DFT results

formula	symmetry	case	theory	remark	result	measured
HfSe2Br2	C2/m	-	HSE06+D3	-	average of the 8 shortest interatomic distances from the Hf site 2.731 Å	-
Hg2SnGeAs4	I-4	-	PET-OMat-S (machine-learned potential)	metallic, and in good metals electrons carry most of the heat; the lattice part leaves out scattering by electrons, so may be too high	lowest ω_opt(Γ) (< 0 if imaginary) 20.20 1/cm; orientation-averaged phonon thermal conductivity at 300 K 1.020 W/m·K; κph(300 K) perpendicular to the c axis 1.035 W/m·K; c-axis lattice thermal conductivity at 300 K 0.992 W/m·K; directionally averaged lattice thermal conductivity at 300 K without isotope scattering 1.025 W/m·K	-
Al2In2As3Sb	R3m	-	SG4	-	c44 22.31 GPa; Hill-averaged Poisson ratio 0.307; theoretical Vickers hardness (Hv, empirical model) 3.827 GPa; speed of sound (longitudinal, polycrystalline) 4.320 km/s; polycrystalline shear wave velocity 2.278 km/s; Debye temperature ΘD from the average sound velocity 253.4 K	-
Fe2Ca2OS2F2	I4/mmm	-	HSE06 hybrid DFT	-	lowest ω_opt(Γ) (< 0 if imaginary) 57.84 1/cm	-
PtCoY2B	P4/mmm	under biaxial strain of -1.5% in the (110) plane	r2SCAN meta-GGA	-	lowest ω_opt(Γ) (< 0 if imaginary) -50.05 1/cm	-
PdPtFeTa	I-4m2	under biaxial strain of +1% in the (001) plane	DFT (PBEsol)	-	magnetic moment 0.45 μ_B/atom	-
Sr2AuP	Fm-3m	-	DFT (PBEsol)	-	electron effective mass 0.13 m0	-
NaGeO6I	P312	-	DFT (PBEsol)	doubtful	hole effective mass (harmonic mean over directions) 5.490 m0	-
LiZnPO4	I-4	-	PBEsol+D3(BJ)	-	calculated band gap 4.23 eV	-
AgRbS	P4/nmm	-	TASK	doubtful	hole effective mass (harmonic mean over directions) 1.104 m0	-
ZnPd2In	Fm-3m	-	rVV10	without LO-TO splitting	highest optical phonon frequency at Γ 162 1/cm	-
wurtzite-derived Zn2PN3	-	-	r2SCAN meta-GGA	-	εs 10.4	-
tin monoxide	P63mc	-	rVV10	without LO-TO splitting	highest optical phonon frequency at Γ 494 1/cm	-
BeCdSSe	Pmn21	-	HLE16	-	electron effective mass 0.30 m0	-
LiNbO3-type lithium tantalate	-	-	r2SCAN+D3(BJ)-ATM	-	ΔHf -2.97 eV per atom	formation enthalpy = -1419.2 kJ/mol, or -2.9418 eV/atom (hexagonal, 298 K)
AuB	I4/mmm	in the unit cell of PtB	r2SCAN meta-GGA	-	mean nearest-neighbour distance 1.900 Å; average of the 4 shortest interatomic distances from the Au site 2.189 Å	-
L12 Rh3Ti	-	-	BLYP	-	N(E) within ~0.2 eV of EF 1.015 states/eV per atom; average band velocity magnitude at EF 3.805 10⁵ m/s	-
AuCs3I2	I4/mmm	-	HISS+SOC	-	lowest ω_opt(Γ) (< 0 if imaginary) 16.51 1/cm	-
Al2PBi	I-42d	-	r2SCAN meta-GGA	-	c33 97.55 GPa; c44 49.60 GPa; Hill-averaged Poisson ratio 0.256; speed of sound (longitudinal, polycrystalline) 4.904 km/s; polycrystalline shear wave velocity 2.808 km/s; Debye temperature ΘD from the average sound velocity 315.6 K	-
Zn4HgTe5	Imm2	-	DFT (PBEsol)	-	polycrystalline shear wave velocity 1.858 km/s; Debye temperature ΘD from the average sound velocity 201.0 K	-
ZnMg7Ge4	P-43m	-	WC	-	cell volume per atom 21.0 Å^3/atom	-
Al3MoTi2	P2/m	-	HSE06 hybrid DFT	-	N(E) within ~0.4 eV of EF 0.482 states/eV per atom	-
ZrMnCoSi	F-43m	-	DFT (PBEsol)	-	cell volume per atom 12.8 Å^3/atom	-
cesium hexafluorobromate	R-3m	in the unit cell of CsClF6	DFT (PBEsol)	-	εs 6.4	-
In3ScN4	P-43m	-	r2SCAN meta-GGA	-	calculated band gap 1.43 eV	-
Y2GeS	I-42d	-	r2SCAN meta-GGA	-	electron effective mass 2.11 m0	-
In4GaAs4Sb	I-4m2	-0.75% biaxial strain in the (001) plane	PET-OMAD-S (machine-learned potential)	without LO-TO splitting	highest optical phonon frequency at Γ 234 1/cm	-
CaK2H3F	Immm	under biaxial strain of +1% in the (001) plane	DD-r2SCANH	-	calculated direct band gap 6.505 eV	-
Co5Cu	P-62m	-	r2SCAN meta-GGA	-	c13 122.8 GPa; c33 385.3 GPa; c44 85.14 GPa; largest atomic spin magnetic moment 1.851 μB; Hill-averaged Poisson ratio 0.324; speed of sound (longitudinal, polycrystalline) 5.968 km/s	-
tungsten phosphide	I41md	-	BEEF-vdW	-	lowest ω_opt(Γ) (< 0 if imaginary) 113.3 1/cm	-
MgAgAs-type PtTiGe	-	under biaxial strain of -3% in the (110) plane	evGW0@r2SCAN	-	calculated direct band gap 2.165 eV	-
CdPt5	Cmmm	-	PET-OMAD-S (machine-learned potential)	-	ΔHf -0.12 eV per atom	-